First-principles data

Formula, Space group, Functional, Remark, net spin moment [Bohr magnetons per atom]
NbSiSb, No. 129, r²SCAN, -, 0.00
Sr3RhSi, No. 129, r²SCAN, -, 0.00
GaSeBr, P21/c, rev-vdW-DF2, -, 0.00
Sn3SeS2, No. 40, r²SCAN, -, 0.00
Bi2PoSe2, R-3m, r2SCAN+D4, -, 0.00
Li2CaZrS4, No. 5, r²SCAN, -, 0.00
Cs2SrCdBr6, R-3m, r2SCAN+rVV10, -, 0.00
Y3TiBi5, P63/mcm, r2SCAN+rVV10, -, 0.00
GdZrIr2H4, No. 38, r²SCAN, the magnetic order is undecided, 0.00
Pd2BiSb, No. 187, GGA-PBEsol, -, 0.00
NaNbB4, No. 191, r²SCAN, -, 0.00
FeIn3O6, No. 206, r2SCAN+U, -, 0.00
Mg2SBr2, No. 164, r2SCAN+rVV10, -, 0.00
Y4NiCu3Si4, P63/mmc, r²SCAN, -, 0.00
Sn3Se2S4, C2/m, r2SCAN+rVV10, -, 0.00
TiO(C2O4), No. 44, r2SCAN+rVV10, -, 0.00
Zr5Ag4, No. 139, r²SCAN, -, 0.00
Rb2VOF5, No. 107, r²SCAN, -, 0.00
Ba3ReN4I, No. 11, r2SCAN+rVV10, -, 0.00
CaNiCuP2, No. 119, r²SCAN, -, 0.00
LiTiIr2, No. 225, r²SCAN, -, 0.00
Li2Pd, No. 139, r²SCAN, -, 0.00
K2Ti2O5, C2/m, HSE, -, 0.00
YGa, Cmcm, r²SCAN, -, 0.13
KSb3Te2, P-3m1, r²SCAN, -, 0.00
TlNiO3, No. 146, r2SCAN+U, -, 0.20
BaSn2S3, No. 8, r2SCAN+rVV10, -, 0.00
NiGeS, No. 29, r²SCAN, -, 0.00
NaLiTmTl5, No. 123, r²SCAN, 4f moments left out, 0.00
Li2GeTeO6, No. 146, r²SCAN, -, 0.00
Rb2SnO3, No. 36, optB86b-vdW, -, 0.00
Rb2SiP2, No. 72, r2SCAN+rVV10, -, 0.00